| Formula | Space group | Method | Result |
|---|---|---|---|
| CaScZn₁₀ | Pmmm, orthorhombic | r2SCAN | Ca 3d projected DOS at the Fermi level (states/eV per Ca atom) 0.52; Sc 3d projected DOS at the Fermi level (states/eV per Sc atom) 1.14; Zn 3d projected DOS at the Fermi level (states/eV per Zn atom) 0.008 |
| TiAuZnAl | Pmmm, orthorhombic | r2SCAN | Ti 3d projected DOS at the Fermi level (states/eV per Ti atom) 1.28; Au 5d projected DOS at the Fermi level (states/eV per Au atom) 0.11; Zn 3d projected DOS at the Fermi level (states/eV per Zn atom) 0.013; Al 3p projected DOS at the Fermi level (states/eV per Al atom) 0.19 |
| AgAu₂Al₂ | P-1, triclinic | r2SCAN | Ag 4d projected DOS at the Fermi level (states/eV per Ag atom) 0.048; Au 5d projected DOS at the Fermi level (states/eV per Au atom) 0.059; Al 3p projected DOS at the Fermi level (states/eV per Al atom) 0.25 |
| Y5PdIn4 | P4/mmm | r2SCAN | Y 4d projected DOS at the Fermi level (states/eV per Y atom) 0.71; Pd 4d projected DOS at the Fermi level (states/eV per Pd atom) 0.19; In 5s projected DOS at the Fermi level (states/eV per In atom) 0.044; In 5p projected DOS at the Fermi level (states/eV per In atom) 0.27 |
| Ba₁₂Pt₅In | C2/m, monoclinic | r2SCAN+rVV10 | Ba 5d projected DOS at the Fermi level (states/eV per Ba atom) 0.49; Pt 5d projected DOS at the Fermi level (states/eV per Pt atom) 0.046; In 5s projected DOS at the Fermi level (states/eV per In atom) 0.028; In 5p projected DOS at the Fermi level (states/eV per In atom) 1.09 |
| Ta₂Cr₃Ge | R-3m, rhombohedral | r2SCAN | Ta 5d projected DOS at the Fermi level (states/eV per Ta atom) 0.26; Cr 3d projected DOS at the Fermi level (states/eV per Cr atom) 0.33; Ge 4s projected DOS at the Fermi level (states/eV per Ge atom) 0.013; Ge 4p projected DOS at the Fermi level (states/eV per Ge atom) 0.070 |
| Sc₄Ru₃Ir | I4/mmm, tetragonal | r2SCAN | Sc 3d projected DOS at the Fermi level (states/eV per Sc atom) 0.42; Ru 4d projected DOS at the Fermi level (states/eV per Ru atom) 0.50; Ir 5d projected DOS at the Fermi level (states/eV per Ir atom) 0.21 |
| Sc2Pd2Au | C2/c | r2SCAN | Sc 3d projected DOS at the Fermi level (states/eV per Sc atom) 0.75; Pd 4d projected DOS at the Fermi level (states/eV per Pd atom) 0.14; Au 5d projected DOS at the Fermi level (states/eV per Au atom) 0.075 |
| VMnAs₂ | Pnnm, orthorhombic | r2SCAN | V 3d projected DOS at the Fermi level (states/eV per V atom) 0.77; Mn 3d projected DOS at the Fermi level (states/eV per Mn atom) 0.41; As 4s projected DOS at the Fermi level (states/eV per As atom) 0.021; As 4p projected DOS at the Fermi level (states/eV per As atom) 0.22 |
| Pd₁₅P₂ | R-3, rhombohedral | r2SCAN | Pd 4d projected DOS at the Fermi level (states/eV per Pd atom) 0.28; P 3p projected DOS at the Fermi level (states/eV per P atom) 0.19 |
| Fe₃Ir₄Al₈ | Pm-3m, cubic | r2SCAN | Fe 3d projected DOS at the Fermi level (states/eV per Fe atom) 0.93; Ir 5d projected DOS at the Fermi level (states/eV per Ir atom) 0.17; Al 3p projected DOS at the Fermi level (states/eV per Al atom) 0.14 |
| Ce3Th2O9 | Cm | r2SCAN+U | Ce 5d projected DOS at the Fermi level (states/eV per Ce atom) 0.044; Ce 4f projected DOS at the Fermi level (states/eV per Ce atom) 3.26; Th 6d projected DOS at the Fermi level (states/eV per Th atom) 0.013; Th 5f projected DOS at the Fermi level (states/eV per Th atom) 0.014; O 2p projected DOS at the Fermi level (states/eV per O atom) 0.022 |
| Mn₃FeN₃ | P6₃/mmc, hexagonal | r2SCAN | Mn 3d projected DOS at the Fermi level (states/eV per Mn atom) 0.33; Fe 3d projected DOS at the Fermi level (states/eV per Fe atom) 0.70; N 2p projected DOS at the Fermi level (states/eV per N atom) 0.13 |
| NbMo2 | Fmmm | r2SCAN | Nb 4d projected DOS at the Fermi level (states/eV per Nb atom) 0.43; Mo 4d projected DOS at the Fermi level (states/eV per Mo atom) 0.43 |
| Sc₃FeAu₂ | P4/mmm, tetragonal | r2SCAN | Sc 3d projected DOS at the Fermi level (states/eV per Sc atom) 0.64; Fe 3d projected DOS at the Fermi level (states/eV per Fe atom) 1.44; Au 5d projected DOS at the Fermi level (states/eV per Au atom) 0.083 |
| Mn₃CoRu₂As₃ | Amm2, orthorhombic | r2SCAN | Mn 3d projected DOS at the Fermi level (states/eV per Mn atom) 0.36; Co 3d projected DOS at the Fermi level (states/eV per Co atom) 0.66; Ru 4d projected DOS at the Fermi level (states/eV per Ru atom) 0.50; As 4s projected DOS at the Fermi level (states/eV per As atom) 0.021; As 4p projected DOS at the Fermi level (states/eV per As atom) 0.14 |
| Ca₃Ni₃Ga | Cmcm, orthorhombic | r2SCAN | Ca 3d projected DOS at the Fermi level (states/eV per Ca atom) 0.28; Ni 3d projected DOS at the Fermi level (states/eV per Ni atom) 0.46; Ga 4s projected DOS at the Fermi level (states/eV per Ga atom) 0.065; Ga 4p projected DOS at the Fermi level (states/eV per Ga atom) 0.50 |
| Ni₁₂Pd₂Si₇ | P-6, hexagonal | r2SCAN | Ni 3d projected DOS at the Fermi level (states/eV per Ni atom) 0.34; Pd 4d projected DOS at the Fermi level (states/eV per Pd atom) 0.17; Si 3p projected DOS at the Fermi level (states/eV per Si atom) 0.22 |
| TiNiGa | P63/mmc | r2SCAN | Ti 3d projected DOS at the Fermi level (states/eV per Ti atom) 0.70; Ni 3d projected DOS at the Fermi level (states/eV per Ni atom) 0.41; Ga 4s projected DOS at the Fermi level (states/eV per Ga atom) 0.018; Ga 4p projected DOS at the Fermi level (states/eV per Ga atom) 0.23 |
| LaRhPO | P4/nmm | r2SCAN | La 5d projected DOS at the Fermi level (states/eV per La atom) 0.13; La 4f projected DOS at the Fermi level (states/eV per La atom) 0.041; Rh 4d projected DOS at the Fermi level (states/eV per Rh atom) 0.60; P 3p projected DOS at the Fermi level (states/eV per P atom) 0.36; O 2p projected DOS at the Fermi level (states/eV per O atom) 0.026 |
| Zr₂Cu₂Al₃ | Cmcm, orthorhombic | r2SCAN | Zr 4d projected DOS at the Fermi level (states/eV per Zr atom) 0.54; Cu 3d projected DOS at the Fermi level (states/eV per Cu atom) 0.092; Al 3p projected DOS at the Fermi level (states/eV per Al atom) 0.19 |
| Co₂ZrIn | Fm-3m, cubic | r2SCAN | Co 3d projected DOS at the Fermi level (states/eV per Co atom) 0.27; Zr 4d projected DOS at the Fermi level (states/eV per Zr atom) 0.27; In 5s projected DOS at the Fermi level (states/eV per In atom) 0.009; In 5p projected DOS at the Fermi level (states/eV per In atom) 0.16 |
| Ca2Zn5Ge3 | P-4m2 | r2SCAN | Ca 3d projected DOS at the Fermi level (states/eV per Ca atom) 0.37; Zn 3d projected DOS at the Fermi level (states/eV per Zn atom) 0.008; Ge 4s projected DOS at the Fermi level (states/eV per Ge atom) 0.067; Ge 4p projected DOS at the Fermi level (states/eV per Ge atom) 0.30 |
| Mg5Pd6Al | Immm | r2SCAN | Pd 4d projected DOS at the Fermi level (states/eV per Pd atom) 0.23; Al 3p projected DOS at the Fermi level (states/eV per Al atom) 0.66 |